- tetragonal ordered Zr₂.₅Ti₀.₅TaN (space group I4/mmm): PBEsol (remark: doubtful: the cell and its end members may not have kept one structure) energy of mixing from Ti3TaN and Zr3TaN in the Pm-3m structure 13.76 meV/atom
- Zr3Ti3Ta2N2 (space group Fmmm): SevenNet-l3i5 (machine-learned potential) (remark: doubtful: the cell and its end members may not have kept one structure) energy of mixing from Ti3TaN and Zr3TaN in the Pm-3m structure -1.661 meV/atom